Calculated properties

An O atom (bonded to 3 Ga; 3.05 Å from the defect) at an O vacancy holding one H (charge -1; as H on metal; the missing O was bonded to 3 Ga; nearest metals Ga at 1.7 Å, Ga at 1.7 Å, Ga at 2.0 Å, Ga at 3.3 Å and Ga at 3.3 Å) in amorphous Ga2O3 was studied in DFT (r2SCAN) (remark: such values missed their lab check; a learned potential made the glass; metals trap two of the electrons), where its ¹⁷O quadrupolar coupling constant C_Q equals 6.33 MHz and its asymmetry parameter η of the electric field gradient tensor equals 0.09.
An O atom (bonded to 1 In, 1 Ga and 1 Zn at 1.85 to 2.21 Å) in amorphous mixed oxide of indium, gallium and zinc in the atomic proportions 2:1:1 (defect-free quenched configuration #8) was studied in HSE06 on r2SCAN geometries (remark: such values missed their lab check; a learned potential made the glass), where its ¹⁷O quadrupolar coupling constant C_Q equals 2.32 MHz.
Within LAK on r2SCAN geometries, an O atom (bonded to 1 In, 1 Ga and 1 Zn; 3.74 Å from the defect) at interstitial H (charge +1; as a hydroxyl; nearest metals Ga at 2.4 Å, Zn at 2.6 Å, Ga at 2.7 Å, Ga at 3.3 Å and In at 3.4 Å) in amorphous mixed oxide of indium, gallium and zinc in the atomic proportions 1:2:1 (remark: such values missed their lab check; a learned potential made the glass) is found to have a ¹⁷O quadrupolar coupling constant C_Q of 4.31 MHz.
An O atom (bonded to 1 Ga and 2 Zn at 1.80 to 1.94 Å) in amorphous oxide of Ga and Zn in the atomic ratio 1:1 (defect-free quenched configuration #8) was studied in HSE06 on r2SCAN geometries (remark: such values missed their lab check; a learned potential made the glass), where its ¹⁷O quadrupolar coupling constant C_Q equals 4.28 MHz.
Within LAK on r2SCAN geometries, an O atom (bonded to 1 In, 1 Ga and 2 Zn; 2.92 Å from the defect) at an O vacancy holding one H (charge +1; as H on metal; the missing O was bonded to 2 Ga and 1 Zn; nearest metals Ga at 1.8 Å, Ga at 1.9 Å, Zn at 2.2 Å, Ga at 2.9 Å and Zn at 3.4 Å) in amorphous mixed oxide of indium, gallium and zinc in the atomic proportions 1:3:2 (remark: such values missed their lab check; a learned potential made the glass) is found to have a ¹⁷O quadrupolar coupling constant C_Q of -2.58 MHz.
An O atom (bonded to 3 In and 1 Zn at 1.97 to 2.39 Å) in amorphous In-Zn oxide (In:Zn = 5:1) (defect-free, quenched sample 3) was studied in DFT (r2SCAN) (remark: such values missed their lab check; a learned potential made the glass), where its ¹⁷O quadrupolar coupling constant C_Q equals -2.33 MHz and its asymmetry parameter η of the electric field gradient tensor equals 0.30.
Within DFT (r2SCAN), an O atom (bonded to 1 In and 3 Ga; 3.91 Å from the defect) at interstitial H (charge -1; as H on metal; nearest metals In at 1.8 Å, Ga at 1.9 Å, Ga at 2.6 Å, In at 2.7 Å and Ga at 3.2 Å) in amorphous oxide of In and Ga in the atomic ratio 1:2 (remark: such values missed their lab check; a learned potential made the glass; usually not the lowest form at this charge) is found to have a ¹⁷O quadrupolar coupling constant C_Q of 1.43 MHz and an asymmetry parameter η of the electric field gradient tensor of 0.46.
Within LAK on r2SCAN geometries, an O atom (bonded to 1 In and 3 Zn; 3.28 Å from the defect) at an O vacancy (charge +2; the missing O was bonded to 1 In and 3 Zn; nearest metals Zn at 2.2 Å, Zn at 2.2 Å, In at 2.6 Å, Zn at 2.6 Å and Zn at 3.5 Å) in amorphous oxide of In and Zn in the atomic ratio 1:3 (remark: such values missed their lab check; a learned potential made the glass) is found to have a ¹⁷O quadrupolar coupling constant C_Q of 2.47 MHz.
An O atom (bonded to 1 In and 2 Ga; 2.80 Å from the defect) at interstitial H (charge -1; as a hydroxyl; nearest metals Ga at 2.2 Å, Ga at 2.3 Å, Ga at 2.3 Å, Ga at 2.6 Å and Ga at 2.7 Å) in amorphous oxide of In and Ga in the atomic ratio 1:5 was studied in HSE06 on r2SCAN geometries (remark: such values missed their lab check; a learned potential made the glass; metals trap two of the electrons, and in HSE06 such forms are almost never as stable as charge +1; includes a lasting rearrangement of the glass), where its ¹⁷O quadrupolar coupling constant C_Q equals 3.73 MHz.
An O atom (bonded to 2 Ga and 1 Zn; 2.76 Å from the defect) at interstitial H (charge -1; as a hydroxyl; nearest metals Ga at 2.3 Å, Zn at 2.6 Å, Zn at 2.7 Å, Ga at 2.7 Å and Ga at 3.4 Å) in amorphous oxide of Ga and Zn in the atomic ratio 1:5 was studied in LAK on r2SCAN geometries (remark: such values missed their lab check; a learned potential made the glass; metals trap two of the electrons, and in HSE06 such forms are almost never as stable as charge +1), where its ¹⁷O quadrupolar coupling constant C_Q equals 5.25 MHz.
An O atom (bonded to 3 Ga; 2.62 Å from the defect) at an O vacancy (charge +2; the missing O was bonded to 3 Ga; nearest metals Ga at 2.3 Å, Ga at 2.3 Å, Ga at 2.9 Å, Ga at 3.0 Å and Zn at 3.3 Å) in amorphous oxide of Ga and Zn in the atomic ratio 5:1 was studied in LAK on r2SCAN geometries (remark: such values missed their lab check; a learned potential made the glass; includes a lasting rearrangement of the glass), where its ¹⁷O quadrupolar coupling constant C_Q equals 5.07 MHz.
Within HSE06 on r2SCAN geometries, an O atom (bonded to 1 In, 1 Ga and 2 Zn; 3.19 Å from the defect) at an O vacancy (charge +2; the missing O was bonded to 3 In and 1 Zn; nearest metals Zn at 2.4 Å, In at 2.4 Å, In at 2.5 Å, In at 2.7 Å and In at 2.9 Å) in amorphous mixed oxide of indium, gallium and zinc in the atomic proportions 1:3:6 (remark: such values missed their lab check; a learned potential made the glass; includes a lasting rearrangement of the glass) is found to have a ¹⁷O quadrupolar coupling constant C_Q of -1.39 MHz.
An O atom (bonded to 2 In and 1 Ga; 2.40 Å from the defect) at interstitial H (charge +1; as a hydroxyl; nearest metals In at 2.5 Å, In at 2.6 Å, Ga at 2.9 Å, In at 3.2 Å and In at 3.5 Å) in low-density a-InGaZnO4 (ρ = 5.53 g/cm³) was studied in DFT (r2SCAN) (remark: such values missed their lab check; a learned potential made the glass), where its ¹⁷O quadrupolar coupling constant C_Q equals 4.36 MHz and its asymmetry parameter η of the electric field gradient tensor equals 0.76.
Within HSE06 on r2SCAN geometries, an O atom (bonded to 4 Zn at 1.91 to 2.14 Å) in amorphous In-Zn oxide (In:Zn = 1:5) (defect-free, quenched sample 5) (remark: such values missed their lab check; a learned potential made the glass) is found to have a ¹⁷O quadrupolar coupling constant C_Q of 2.98 MHz.
Within HSE06 on r2SCAN geometries, an O atom (bonded to 1 In and 2 Zn; 3.20 Å from the defect) at an O vacancy with one H 3.7 Å away (charge -1; as H on metal; the missing O was bonded to 2 In and 2 Zn; the metals nearest to the vacant site are Zn at 1.8 Å, In at 2.0 Å, Zn at 2.3 Å, In at 2.7 Å and In at 3.4 Å) in amorphous mixed oxide of indium, gallium and zinc in the atomic proportions 5:1:6 (remark: such values missed their lab check; a learned potential made the glass; it may ionize in a larger cell; metals trap two of the electrons, and in HSE06 such forms are almost never as stable as charge +1) is found to have a ¹⁷O quadrupolar coupling constant C_Q of -4.34 MHz.
Within HSE06 on r2SCAN geometries, an O atom (bonded to 2 In and 1 Ga; 3.78 Å from the defect) at interstitial H (charge -1; as a hydroxyl; nearest metals Ga at 2.3 Å, Ga at 2.6 Å, In at 2.6 Å, Ga at 2.6 Å and In at 2.7 Å) in amorphous oxide of In and Ga in the atomic ratio 1:1 (remark: such values missed their lab check; a learned potential made the glass; metals trap two of the electrons, and in HSE06 such forms are almost never as stable as charge +1; includes a lasting rearrangement of the glass) is found to have a ¹⁷O quadrupolar coupling constant C_Q of 5.33 MHz.
An O atom (bonded to 2 In and 2 Zn; 3.03 Å from the defect) at an O vacancy (charge +2; the missing O was bonded to 3 In; nearest metals In at 2.1 Å, In at 2.5 Å, In at 2.8 Å, Zn at 3.0 Å and Zn at 3.3 Å) in amorphous oxide of In and Zn in the atomic ratio 2:1 was studied in HSE06 on r2SCAN geometries (remark: such values missed their lab check; a learned potential made the glass; includes a lasting rearrangement of the glass), where its ¹⁷O quadrupolar coupling constant C_Q equals 3.63 MHz.
Within LAK on r2SCAN geometries, an O atom (of a hydroxyl; neighbours In at 2.21 Å (which has 6 O), In at 2.24 Å (6 O), In at 2.25 Å (6 O); H at 0.969 Å; 0.97 Å from the defect) at two interstitial H from a split H2 (charge 0; as one H on metal and a hydroxyl; the metals nearest to either H are In at 1.7 Å, In at 2.7 Å, In at 2.8 Å, In at 2.9 Å and In at 3.2 Å) in amorphous In2O3 (remark: such values missed their lab check; a learned potential made the glass; includes a lasting rearrangement of the glass) is found to have a ¹⁷O quadrupolar coupling constant C_Q of -6.09 MHz and an asymmetry parameter η of the electric field gradient tensor of 0.12.
An O atom (bonded to 2 Ga and 1 Zn at 1.84 to 1.92 Å) in amorphous oxide of Ga and Zn in the atomic ratio 2:1 (defect-free quenched configuration #8) was studied in DFT (r2SCAN) (remark: such values missed their lab check; a learned potential made the glass), where its ¹⁷O quadrupolar coupling constant C_Q equals 5.61 MHz and its asymmetry parameter η of the electric field gradient tensor equals 0.20.
An O atom (bonded to 4 Zn; 3.04 Å from the defect) at interstitial H (charge -1; as a hydroxyl; nearest metals Zn at 2.5 Å, Zn at 2.6 Å, Zn at 2.7 Å, Zn at 2.8 Å and Zn at 2.9 Å) in amorphous oxide of In and Zn in the atomic ratio 1:2 was studied in LAK on r2SCAN geometries (remark: such values missed their lab check; a learned potential made the glass; it may ionize in a larger cell; metals trap two of the electrons, and in HSE06 such forms are almost never as stable as charge +1; includes a lasting rearrangement of the glass), where its ¹⁷O quadrupolar coupling constant C_Q equals 2.78 MHz.
Within DFT (r2SCAN), an O atom (bonded to 1 In and 2 Ga; 2.84 Å from the defect) at an O vacancy with one H 3.6 Å away (charge -1; as H on metal; the missing O was bonded to 3 In and 1 Ga; the metals nearest to the vacant site are Ga at 1.3 Å, In at 1.7 Å, In at 2.6 Å, In at 2.6 Å and In at 3.7 Å) in amorphous In-Ga oxide (In:Ga = 3:1) (remark: such values missed their lab check; a learned potential made the glass; metals trap two of the electrons, and in HSE06 such forms are almost never as stable as charge +1) is found to have a ¹⁷O quadrupolar coupling constant C_Q of 5.70 MHz and an asymmetry parameter η of the electric field gradient tensor of 0.82.
An O atom (bonded to 3 In; 3.18 Å from the defect) at an O vacancy with one H 3.6 Å away (charge -1; as H on metal; the missing O was bonded to 3 In and 1 Zn; the metals nearest to the vacant site are In at 1.7 Å, In at 2.0 Å, In at 2.3 Å, In at 3.5 Å and In at 3.9 Å) in amorphous mixed oxide of indium, gallium and zinc in the atomic proportions 10:1:1 was studied in LAK on r2SCAN geometries (remark: such values missed their lab check; a learned potential made the glass; it may ionize in a larger cell; metals trap two of the electrons, and in HSE06 such forms are almost never as stable as charge +1), where its ¹⁷O quadrupolar coupling constant C_Q equals 4.73 MHz.
An O atom (bonded to 2 In and 1 Ga; to 1 In and 2 Ga without the defect; 1.51 Å from the defect) at an O vacancy (charge +2; the missing O was bonded to 1 In and 2 Ga; nearest metals Ga at 2.1 Å, In at 2.1 Å, Ga at 2.6 Å, Ga at 3.0 Å and In at 3.5 Å) in amorphous In-Ga-Zn oxide (In:Ga:Zn = 1:4:1) was studied in DFT (r2SCAN) (remark: such values missed their lab check; a learned potential made the glass), where its ¹⁷O quadrupolar coupling constant C_Q equals 4.92 MHz and its asymmetry parameter η of the electric field gradient tensor equals 0.12.
Within DFT (r2SCAN), an O atom (bonded to 2 In and 1 Zn; 2.92 Å from the defect) at interstitial H (charge -1; as a hydroxyl; nearest metals Zn at 2.6 Å, Zn at 2.6 Å, In at 2.6 Å, In at 2.8 Å and In at 2.8 Å) in amorphous mixed oxide of indium, gallium and zinc in the atomic proportions 2:1:3 (remark: such values missed their lab check; a learned potential made the glass; it may ionize in a larger cell; metals trap two of the electrons, and in HSE06 such forms are almost never as stable as charge +1; includes a lasting rearrangement of the glass) is found to have a ¹⁷O quadrupolar coupling constant C_Q of 5.03 MHz and an asymmetry parameter η of the electric field gradient tensor of 0.29.
Within HSE06 on r2SCAN geometries, an O atom (bonded to 2 In and 1 Ga; 3.28 Å from the defect) at an O vacancy (charge 0; the missing O was bonded to 2 In and 2 Ga; nearest metals Ga at 1.7 Å, In at 1.9 Å, Ga at 2.6 Å, In at 2.7 Å and Ga at 3.6 Å) in amorphous mixed oxide of indium, gallium and zinc in the atomic proportions 2:3:1 (remark: such values missed their lab check; a learned potential made the glass) is found to have a ¹⁷O quadrupolar coupling constant C_Q of 5.58 MHz.
Within HSE06 on r2SCAN geometries, an O atom (bonded to 3 In and 1 Zn; 3.29 Å from the defect) at interstitial H (charge -1; as a hydroxyl; nearest metals Zn at 2.4 Å, In at 2.5 Å, Zn at 2.7 Å, In at 2.9 Å and In at 3.0 Å) in amorphous In-Ga-Zn oxide (In:Ga:Zn = 2:1:2) (remark: such values missed their lab check; a learned potential made the glass; it may ionize in a larger cell; metals trap two of the electrons, and in HSE06 such forms are almost never as stable as charge +1) is found to have a ¹⁷O quadrupolar coupling constant C_Q of 2.39 MHz.
An O atom (bonded to 2 Ga and 1 Zn at 1.82 to 1.91 Å) in amorphous oxide of Ga and Zn in the atomic ratio 1:2 (defect-free quenched configuration #7) was studied in HSE06 on r2SCAN geometries (remark: such values missed their lab check; a learned potential made the glass), where its ¹⁷O quadrupolar coupling constant C_Q equals 5.52 MHz.
Within LAK on r2SCAN geometries, an O atom (neighbours Ga at 1.82 Å (which has 4 O), Ga at 1.88 Å (5 O), In at 2.10 Å (6 O); 3.42 Å from the defect) at an O vacancy holding two H (charge 0; as two H on metals; the missing O was bonded to 3 In and 1 Ga; nearest metals In at 2.1 Å, Ga at 2.2 Å, In at 2.4 Å, In at 2.4 Å and Ga at 3.7 Å) in amorphous mixed oxide of indium, gallium and zinc in the atomic proportions 3:2:1 (remark: such values missed their lab check; a learned potential made the glass; the sign means little, as η is near 1) is found to have a ¹⁷O quadrupolar coupling constant C_Q of 3.43 MHz and an asymmetry parameter η of the electric field gradient tensor of 0.96.
An O atom (bonded to 2 In and 2 Zn at 2.03 to 2.32 Å) in amorphous mixed oxide of indium, gallium and zinc in the atomic proportions 5:1:3 (defect-free quenched configuration #6) was studied in HSE06 on r2SCAN geometries (remark: such values missed their lab check; a learned potential made the glass; the sign means little, as η is near 1), where its ¹⁷O quadrupolar coupling constant C_Q equals 2.39 MHz.
An O atom (bonded to 3 In and 1 Ga; 2.67 Å from the defect) at an O vacancy holding one H (charge +1; as H on metal; the missing O was bonded to 2 In and 1 Ga; nearest metals In at 1.9 Å, Ga at 2.0 Å, In at 2.5 Å, In at 3.4 Å and In at 3.4 Å) in amorphous In-Ga oxide (In:Ga = 2:1) was studied in HSE06 on r2SCAN geometries (remark: such values missed their lab check; a learned potential made the glass), where its ¹⁷O quadrupolar coupling constant C_Q equals 2.45 MHz.
Within DFT (r2SCAN), an O atom (bonded to 1 Ga and 2 Zn; 3.06 Å from the defect) at an O vacancy (charge +2; the missing O was bonded to 1 Ga and 3 Zn; nearest metals Zn at 2.2 Å, Zn at 2.3 Å, Zn at 2.3 Å, Ga at 2.7 Å and Zn at 3.2 Å) in amorphous In-Ga-Zn oxide (In:Ga:Zn = 1:1:2) (remark: such values missed their lab check; a learned potential made the glass) is found to have a ¹⁷O quadrupolar coupling constant C_Q of 4.59 MHz and an asymmetry parameter η of the electric field gradient tensor of 0.29.